First-principles data

harmonic transition-state theory on optB88-vdW//rev-vdW-DF2 run on reaction MoH(Cp)* → MoH* + (Cp)* on Mo/N-terminated β-Mo2N(001) (remark: the same calculation in rev-vdW-DF2 missed its lab check on barriers; only an estimate, as no saddle converged) finished: log10 of the forward rate coefficient in s⁻¹ at 200 °C = -2.7, log10 of the forward rate coefficient in s⁻¹ at 300 °C = 0.0, log10 of the forward rate coefficient in s⁻¹ at 400 °C = 1.9, log10 of the site-normalized backward rate constant in s⁻¹ at unit coverages, 300 °C = 7.7
HSE06-D3(BJ)//r2SCAN+rVV10 run on otherwise H-covered Si(110), reaction BCl3(g) → BCl2* + Cl* (dissociative adsorption) at two bonded surface atoms (bare Si and bare Si), 1.25 nm² cell (remark: r2SCAN+rVV10 missed its lab check on barriers; a barrierless path may exist) finished: activation barrier relative to the adsorbed state = 0.04 eV, transition state energy with respect to the isolated reactants = -0.44 eV, activation energy of the reverse reaction = 1.98 eV, ΔE‡_overall, largest rise from any state to a subsequent one = 0.04 eV